Simulation summary

Compound	Symmetry	Functional	avg. NN distance at the Sb site (4 neighbors) [Å]
ordered BeSiP1.5Sb0.5	C2	HSE06	2.448